First-principles data

- reaction Ru(CH2CHCHCH2)(PhEt)* → Ru(PhEt)* + CH2CHCHCH2* on Ru(0001) precovered with 1.3 PhEt per nm², 1.59 nm² cell, PhEt: ethylbenzene: harmonic transition-state theory on r2SCAN+rVV10//rev-vdW-DF2 (remark: the same calculation in rev-vdW-DF2 missed its lab check on clean surfaces' barriers; an adsorbate's ring lies on the surface, and has nearly left its metal; the barrier may be far too high, as the path may not begin at the reactant's lowest pose; DFT didn't follow the whole path; may be too fast, as any rise to the separated fragments isn't counted) log₁₀ of the forward rate constant kf (s⁻¹) at 200 °C 7.6, log₁₀ of the forward rate constant kf (s⁻¹) at 300 °C 8.4, log₁₀ of the forward rate constant kf (s⁻¹) at 400 °C 9.0
- surface step CpRh(cod)* + O* → CpRh(cyclo[CCH2CH2CHCHCH2CH2CH])* + OH* on the Rh(100) surface, cod: 1,5-cyclooctadiene: harmonic transition-state theory on RPBE//rev-vdW-DF2 log10 of the site-normalized forward rate constant in s⁻¹ at unit coverages, 200 °C -4.0, log10 of the site-normalized forward rate constant in s⁻¹ at unit coverages, 300 °C -1.1, log10 of the site-normalized forward rate constant in s⁻¹ at unit coverages, 400 °C 1.0